{"compound": "La6SnSe5", "space_group": "C2/m, monoclinic", "method": "r²SCAN+rVV10", "states at Fermi level with spin-orbit coupling [per eV per atom]": 0.47}
{"compound": "Al2TeS4", "space_group": "I4/m, tetragonal", "method": "DFT (r2SCAN)", "electron mass (in the ab plane) [m_e]": 0.80, "electron mass (along c) [m_e]": 1.9}
{"compound": "BaSrIn4", "space_group": "Imm2", "method": "DFT (r2SCAN)", "electrons per atom (filled shells, Ba 5p)": 5.9, "band centre from the Fermi level (filled shells, Ba 5p) [eV]": -14.25, "electrons per atom (filled shells, In 5s)": 1.2, "band centre from the Fermi level (filled shells, In 5s) [eV]": -5.86, "electrons per atom (filled shells, In 5p)": 2.5, "band centre from the Fermi level (filled shells, In 5p) [eV]": -2.48}
{"compound": "Sr2InN", "space_group": "Cmcm, orthorhombic", "method": "r²SCAN+rVV10", "mean Bader charge (Sr) [e]": 1.34, "mean Bader charge (In) [e]": -0.73, "mean Bader charge (N) [e]": -1.94}
{"compound": "Ba2ScP2", "space_group": "Ibam, orthorhombic", "method": "r²SCAN+rVV10", "nearest neighbours (Sc–P) [Å]": 2.59, "nearest neighbours (Ba–P) [Å]": 3.22}
{"compound": "CsCdInCl6", "space_group": "P312, trigonal", "method": "r²SCAN+rVV10", "mean electron mass [electron masses]": 0.76}
{"compound": "SmYO2(O2)", "space_group": "Cm, monoclinic", "method": "DFT (r2SCAN)", "electron density of states mass [m_e]": 2.8, "effective density of conduction states at 300 K [per cm³]": 1.2e+20, "distance to the next conduction band [eV]": 0.57, "hole mass [m_e]": 1.5, "hole density of states mass [m_e]": 3.0, "effective density of valence states at 300 K [per cm³]": 1.3e+20}
{"compound": "Y2NbFeSi2", "space_group": "P-4m2", "method": "DFT (r2SCAN)", "field gradient Vzz (Y) [×10²¹ V/m²]": -1.59, "field gradient's asymmetry (Y)": 0.48, "field gradient Vzz (Nb) [×10²¹ V/m²]": -2.17, "field gradient's asymmetry (Nb)": 0.00, "quadrupole coupling size (Nb) [MHz]": 16.8, "highest NQR line (Nb) [MHz]": 2.80}
{"compound": "Mn5Rh6Sn", "space_group": "Immm, orthorhombic", "method": "DFT (r2SCAN)", "electrons per atom (filled shells, Sn 5p)": 2.8, "band centre from the Fermi level (filled shells, Sn 5p) [eV]": -4.23}
{"compound": "BaMg2Si2", "space_group": "I4/mmm, tetragonal", "method": "DFT (r2SCAN)", "plasma frequency [eV]": 1.96, "rms Fermi velocity [×10⁵ m/s]": 4.86, "resistivity times mean free path [×10⁻¹⁶ Ω m²]": 64.7, "lowest plasma frequency [eV]": 1.67, "highest plasma frequency [eV]": 2.09, "resistivity times mean free path along best axis [×10⁻¹⁶ Ω m²]": 59.8}
{"compound": "MnPt3", "space_group": "P63/mmc, hexagonal", "method": "DFT (r2SCAN)", "interband ε2 (0.5 eV)": 69, "interband ε2 (0.75 eV)": 42, "interband ε2 (1 eV)": 40, "interband ε2 (1.25 eV)": 38, "interband ε2 (1.5 eV)": 26, "interband ε2 (2 eV)": 19}
{"compound": "NaPaCl6", "space_group": "R-3", "method": "r²SCAN+rVV10 shifted to the HSE06 gap", "refractive index at long wavelengths": 1.80, "electronic permittivity": 3.25, "refractive index at 589 nm": 1.85, "birefringence at long wavelengths": 0.000, "birefringence at 589 nm": 0.001, "Abbe number": 25}
{"compound": "Co4Ni", "space_group": "I4/m, tetragonal", "method": "DFT (r2SCAN)", "interband ε2 (3 eV)": 19, "interband ε2 (5 eV)": 3.9}
{"compound": "Ba3Zn4Al2", "space_group": "C2/m, monoclinic", "method": "DFT (r2SCAN)", "plasma frequency [eV]": 3.04, "rms Fermi velocity [×10⁵ m/s]": 4.15, "resistivity times mean free path [×10⁻¹⁶ Ω m²]": 23.5, "lowest plasma frequency [eV]": 1.93, "highest plasma frequency [eV]": 3.92, "resistivity times mean free path along best axis [×10⁻¹⁶ Ω m²]": 14.8}
{"compound": "Mn3CrTe8", "space_group": "R-3m, rhombohedral", "method": "r²SCAN+rVV10", "sizes of spin moments (with spin-orbit coupling, Mn) [μB]": 3.57, "sizes of spin moments (with spin-orbit coupling, Cr) [μB]": 2.99, "sizes of spin moments (with spin-orbit coupling, Te) [μB]": 0.20, "net spin moment (with spin-orbit coupling) [μB per formula unit]": 11.77}
{"compound": "C8H8Ag2N6O11Zn", "space_group": "P-1, triclinic", "method": "r²SCAN+rVV10", "hole mass (at 24° from [01−1]) [m_e]": 10, "hole mass (at 3° from a) [m_e]": 19}
{"compound": "Tl2Y2TiS6", "space_group": "C2/m, monoclinic", "method": "r²SCAN+rVV10", "electron density of states mass [m_e]": 5.8, "effective density of conduction states at 300 K [per cm³]": 3.5e+20, "distance to the next conduction band [eV]": 0.02, "hole mass [m_e]": 0.45, "hole density of states mass [m_e]": 0.58, "effective density of valence states at 300 K [per cm³]": 1.1e+19}
{"compound": "V3CrIr4", "space_group": "Cmmm, orthorhombic", "method": "DFT (r2SCAN)", "unscreened plasma energy of free electrons [eV]": 4.19, "least unscreened plasma energy over polarisations [eV]": 3.85, "lowest plasmon [eV]": 12.57, "sunlight absorbed by an opaque piece [%]": 37, "daylight through a 10 nm film [%]": 11, "width of hyperbolic range [eV]": 0.00}
{"compound": "SrAl2Se2S2", "space_group": "Cccm, orthorhombic", "method": "r²SCAN+rVV10", "elastic constant (C44) [GPa]": 16.4, "elastic constant (C55) [GPa]": 26.7, "elastic constant (C66) [GPa]": 26.0}
{"compound": "YCu9Ag2", "space_group": "R-3m, rhombohedral", "method": "DFT (r2SCAN)", "remark": "metallic, and in good metals electrons carry most of the heat", "bulk over shear modulus": 2.75, "longitudinal sound speed [km/s]": 4.66, "transverse sound speed [km/s]": 2.31, "mean sound speed [km/s]": 2.59, "Debye temperature [K]": 320, "minimum lattice thermal conductivity [W/(m K)]": 0.89}
{"compound": "Na3PdH4", "space_group": "Pmn21", "method": "DFT (r2SCAN)", "electrons per atom (filled shells, Pd 4d)": 9.3, "band centre from the Fermi level (filled shells, Pd 4d) [eV]": -4.05, "electrons per atom (filled shells, H 1s)": 1.4, "band centre from the Fermi level (filled shells, H 1s) [eV]": -5.12}
{"compound": "Fr2Rb3AtO6", "space_group": "C2/m", "method": "DFT (r2SCAN)", "electron mass (at 3° from the normal to the ab plane) [m_e]": 0.54, "electron mass (along b) [m_e]": 0.59, "electron mass (at 3° from a) [m_e]": 0.68}
{"compound": "LaRhCu2", "space_group": "Pmmn", "method": "DFT (r2SCAN)", "elastic constant (C11) [GPa]": 151, "elastic constant (C12) [GPa]": 79.5, "elastic constant (C13) [GPa]": 80.0, "elastic constant (C22) [GPa]": 111, "elastic constant (C23) [GPa]": 81.7, "elastic constant (C33) [GPa]": 113}
{"compound": "ScMn7Fe5", "space_group": "Cm, monoclinic", "method": "DFT (r2SCAN)", "electrons per atom (filled shells, Sc 3d)": 1.9, "band centre from the Fermi level (filled shells, Sc 3d) [eV]": -1.93, "electrons per atom (filled shells, Mn 3d)": 5.7, "band centre from the Fermi level (filled shells, Mn 3d) [eV]": -2.96, "electrons per atom (filled shells, Fe 3d)": 6.8, "band centre from the Fermi level (filled shells, Fe 3d) [eV]": -2.47}